Computed values

[r²SCAN+D4] AgS2 (No. 13), neutral missing Ag atom (site 1 of 2), 24-atom host supercell, Ag-rich regime: formation energy E_f = 1.60 eV
[HISS] YCu4 (No. 139): DOS near E_F (about ±0.2 eV) = 0.326 states/eV per atom
[DFT (LDA)] ZrCu2Zn (Fm-3m): DOS near E_F (about ±0.4 eV) = 0.383 states/eV per atom
[Stillinger-Weber (force field)] Zn3STe2 (No. 9): bulk elastic modulus = 84 GPa
[HSEsol] Sn2PtSe6 (No. 162), ultrathin sheet, 1L: E_vac − E_CBM = 4.52 eV
[HISS] Ni5GaAs (No. 123), Co incorporated on the As sublattice, 1 out of 4 (remark: doubtful: the cell isn't fully relaxed): DOS near E_F (about ±0.4 eV) = 0.245 states/eV per atom, degree of spin polarisation around E_F = -6.45 %, net spin magnetization integrated over the cell = 8.336 μ_B, max. atomic spin moment m_s = 2.010 μ_B
[MACE-MPA-0 (machine-learned potential)] Ba2SrZn (No. 99) (remark: without LO-TO splitting): top zone-centre optical mode = 93 cm-1
[vdW-DF] lithium niobite (No. 194), Br incorporated on the O sublattice, 1 out of 16 (remark: doubtful: it includes the strain energy of another functional's geometry): substitutional energy = 5.85 eV